a-Al$_{0.9}$In$_{0.1}$O$_{1.5}$/4H-SiC gate stack by dielectric-dependent PBE0 (remark: a learned potential made the glass) -> calculated forbidden gap width of the dielectric 6.05 eV